Computed values

OS3Zn4 (#156) was studied in DFT (PBEsol), where its formation energy per atom equals -0.89 eV atom⁻¹.

AlN4ScY2 (#8) was studied in DFT (r2SCAN) (remark: doubtful: it includes the strain energy of another functional's geometry), where its formation energy per atom equals -1.64 eV atom⁻¹.

Within DFT (PBEsol), a neutral missing N atom (site 3 of 5) in CHf5N5Ta (#156) (36-site supercell) is found to have a near-Fermi-level density of states (DOS, window half-width ≈ 0.4 eV) of 0.291 states/eV per atom.

Within DFT (PBEsol), YInSi2O7 (C2) is found to have a density of 4.503 g cm⁻³, an average distance from each atom to its closest neighbor of 1.737 Å, a length of lattice vector a of 6.752 Å, a lattice parameter b of 8.779 Å, a c-axis length of 4.723 Å and a conventional unit cell angle β of 101.6 deg.